According to r2SCAN on HSE06 geometries, the lithium-titanium pair (Li_Al–Ti_Al) in wurtzite AlN (charge 0, spin 1/2, about Cs symmetry, nucleus: N with 3 Al at 1.82 to 1.84 Å and 1 Li at 1.94 Å, 3.33 Å from the atom with the most spin, mean of 2 alike) (remark: the sign means little, as η is near 1) has a ¹⁴N nuclear quadrupole coupling constant of -0.45 MHz.
According to r2SCAN on HSE06 geometries, a nitrogen-on-boron antisite (N_B) in h-BN (P6₃/mmc, hexagonal) (at the measured lattice, charge +1, spin 1/2, about D3h symmetry, nucleus: N with 1 N at 1.38 Å and 2 B at 1.48 Å, 1.38 Å from the atom with the most spin, mean of 3 alike) has a ¹⁴N nuclear quadrupole coupling constant of 5.52 MHz and an integrated spin magnetization in the atom's Voronoi volume of 0.109 electrons.
According to r2SCAN on HSE06 geometries, the iron-oxygen pair (Fe_Ga–O_N) in hexagonal GaN (charge 0, spin 2, about Cs symmetry, nucleus: N with 3 Ga at 1.90 to 1.92 Å and 1 Fe at 2.07 Å, 2.07 Å from the atom with the most spin) has a ¹⁴N nuclear quadrupole coupling constant of -1.03 MHz and an integrated spin magnetization in the atom's Voronoi volume of 0.062 electrons.
According to r2SCAN on HSE06 geometries, interstitial Rh in β-Si3N4 (P63/m) (charge -2, spin 1/2, about C3h symmetry, nucleus: N with 3 Si at 1.73 to 1.74 Å, 6.0 Å from the atom with the most spin, mean of 6 alike) (remark: this charge is never the stable one) has a ¹⁴N nuclear quadrupole coupling constant of -2.34 MHz and an integrated spin magnetization in the atom's Voronoi volume of 0.003 electrons.